Task: estimate the GGA-PBE result for monoclinic NaSc2AuO4 (#12) (uniaxial strain ∥ [100]: -1.6%).
Answer: energy relative to the unstrained cell 1.982 meV/atom and uniaxial stress, positive in tension -2.474 GPa

Task: estimate the r2SCAN meta-GGA result for rhombohedral ordered MgS0.6Se0.4 (#160).
Answer: density 2.602 g/cm³, mean distance to the nearest neighbour 2.476 Å, lattice constant a 4.083 Å, lattice constant c 49.80 Å and mean distance from the Mg site to its 4 nearest neighbours 2.498 Å

Q: What does GGA-PBE give for rhombohedral Li2Zn4PtNi (#166)?
A: The density is 8.145 g/cm³, the mean distance to the nearest neighbour is 2.546 Å, the lattice constant a is 4.239 Å, the lattice constant c is 20.80 Å and the mean distance from the Zn site to its 8 nearest neighbours is 2.599 Å.

Q: What does GGA-PBEsol give for orthorhombic MgCd2ZnO4 (#38)?
A: The mean electron effective mass is 0.10 electron masses.